First-principles data

| Compound | Symmetry | Case | Method | Bader charge of the C atom in charge state +1 [e] | Bader charge of the C atom in charge state 0 [e] | Bader charge of the C atom in charge state -1 [e] |
|---|---|---|---|---|---|---|
| cubic Al<sub>8</sub>SbAs<sub>7</sub> | F-43m | carbon incorporated on the aluminum sublattice (C<sub>Al</sub>), ordered alloy, 16e Wyckoff site, mixed As3Sb1 coordination shell, average bond length 2.49 Å | r²SCAN | -0.90 | -0.80 | -0.68 |